Computed values

Compound & Space group & System & Method & Remark & Result \\
\hline
B4 MgO & - & strained +1.5% in shear between [11-20] and [1-100] & PBEsol & - & mean distance to the nearest neighbour 1.973 Å; shortest distance from Mg to its first shell of neighbours 1.973 Å; longest distance from Mg to its first shell of neighbours 1.993 Å \\
LiPS$_3$ & C2/m & uniaxial [010] strain of +2%, laterally clamped & PBE & - & mean distance to the nearest neighbour 2.151 Å; shortest distance from P to its first shell of neighbours 1.997 Å; longest distance from P to its first shell of neighbours 2.157 Å \\
MoSeO$_6$ & Pmn2$_1$ & lattice parameters set to MoTeO$_6$ values & rev-vdW-DF2 & - & mean distance to the nearest neighbour 1.758 Å; mean distance from the Se site to its 5 nearest neighbours 1.931 Å \\
MgSe & P6$_3$mc & strained +1.2% in shear between [11-20] and [1-100] & PBE & - & mean distance to the nearest neighbour 2.592 Å; shortest distance from Mg to its first shell of neighbours 2.590 Å; longest distance from Mg to its first shell of neighbours 2.599 Å \\
MoAg & P4/mmm & +2.4% biaxial strain parallel to (001), zero out-of-plane strain & PBEsol & - & mean distance to the nearest neighbour 2.706 Å; shortest distance from Mo to its first shell of neighbours 2.706 Å; longest distance from Mo to its first shell of neighbours 2.953 Å \\
L21 TiCo$_2$Mn & - & strained +1.2% in shear between [110] and [001] & PBE & - & mean distance to the nearest neighbour 2.514 Å; shortest distance from Co to its first shell of neighbours 2.514 Å; longest distance from Co to its first shell of neighbours 2.543 Å \\
NbSeSCl$_2$ & - & sheet & PBEsol & - & mean distance to the nearest neighbour 2.377 Å; height between the outermost atoms 4.343 Å; lattice constant a 6.183 Å; lattice constant b 11.15 Å; mean distance from the Cl site to its 2 nearest neighbours 2.562 Å \\
KLaTiO$_4$ & P4/nmm & +1.6% biaxial strain parallel to (001), zero out-of-plane strain & r2SCAN & - & mean distance to the nearest neighbour 2.132 Å; shortest distance from La to its first shell of neighbours 2.340 Å; longest distance from La to its first shell of neighbours 2.801 Å \\
AsTe$_2$I & Pmma, #51 & on the lattice of AuTe2I & PBEsol & - & mean distance to the nearest neighbour 2.874 Å; mean distance from the As site to its 4 nearest neighbours 2.851 Å \\
HfTiO4 & I-4m2 & +2.4% biaxial strain in the (001) plane, other dimensions held & LDA & - & mean distance to the nearest neighbour 1.990 Å; shortest distance from O to its first shell of neighbours 1.962 Å; longest distance from O to its first shell of neighbours 2.118 Å \\
GeSSe & - & sheet, biaxial strain ε$_∥$ = +0.8% & PBEsol & doubtful: the cell may not be fully relaxed & mean distance to the nearest neighbour 2.470 Å; height between the outermost atoms 2.879 Å \\
InS & R3m & on the lattice of InSe & PBE+D3(BJ) & - & mean distance to the nearest neighbour 2.575 Å; mean distance from the S site to its 3 nearest neighbours 2.575 Å \\
NbWSe$_4$ & - & sheet, biaxial strain ε$_∥$ = +0.5% & PBE & - & mean distance to the nearest neighbour 2.565 Å; height between the outermost atoms 3.399 Å; shortest distance from W to its first shell of neighbours 2.550 Å; longest distance from W to its first shell of neighbours 2.575 Å \\
HfN & Fm-3m & on the lattice of TiN & LDA & - & mean distance to the nearest neighbour 2.088 Å; mean distance from the Hf site to its 6 nearest neighbours 2.088 Å \\
YInGeSiO7 & P1 & +2% biaxial strain in the (001) plane, other dimensions held & PBE & - & mean distance to the nearest neighbour 1.804 Å; shortest distance from Ge to its first shell of neighbours 1.770 Å; longest distance from Ge to its first shell of neighbours 1.783 Å \\
Pt2Si & P63/mmc & on the lattice of Ni2Si & PBEsol & - & mean distance to the nearest neighbour 2.308 Å; mean distance from the Pt site to its first shell of neighbours 2.497 Å \\
TaMo$_3$C$_4$ & Pm-3m & lattice parameters set to TaTi$_3$C$_4$ values & PBE & - & mean distance to the nearest neighbour 2.188 Å; mean distance from the Mo site to its 6 nearest neighbours 2.188 Å \\
Pb$_2$FeNbO$_6$ & P4/mmm & strained +1.5% in shear between [001] and [100] & PBEsol & - & mean distance to the nearest neighbour 2.103 Å; shortest distance from Fe to its first shell of neighbours 1.977 Å; longest distance from Fe to its first shell of neighbours 1.980 Å \\
ZrSSe & - & sheet & LDA & - & mean distance to the nearest neighbour 2.561 Å; height between the outermost atoms 3.197 Å; lattice constant a 3.661 Å; lattice constant b 6.322 Å; mean distance from the Zr site to its 6 nearest neighbours 2.593 Å \\
Hf$_2$Si$_2$PI & P4mm & uniaxial [001] strain of +2%, laterally clamped & PBEsol & - & mean distance to the nearest neighbour 2.663 Å; shortest distance from P to its first shell of neighbours 2.648 Å; longest distance from P to its first shell of neighbours 2.648 Å \\
Ta$_2$O$_5$ & Pmmn & +2.25% biaxial strain parallel to (010), zero out-of-plane strain & PBE & - & mean distance to the nearest neighbour 1.916 Å; shortest distance from Ta to its first shell of neighbours 1.847 Å; longest distance from Ta to its first shell of neighbours 2.219 Å \\
monoclinic GaAlO$_3$ & - & strained +6.75% in shear between [001] and [010] & LDA & - & mean distance to the nearest neighbour 1.832 Å; shortest distance from Al to its first shell of neighbours 1.839 Å; longest distance from Al to its first shell of neighbours 2.052 Å \\
TaWMo$_4$P$_6$ & Pmm2 & +1.6% biaxial strain parallel to (010), zero out-of-plane strain & PBEsol & - & mean distance to the nearest neighbour 2.466 Å; shortest distance from P to its first shell of neighbours 2.458 Å; longest distance from P to its first shell of neighbours 2.513 Å \\
Ga$_3$Ge$_2$ & P4/mbm & lattice parameters set to Hf$_3$Ge$_2$ values & r2SCAN & - & mean distance to the nearest neighbour 2.722 Å; mean distance from the Ga site to its first shell of neighbours 2.791 Å \\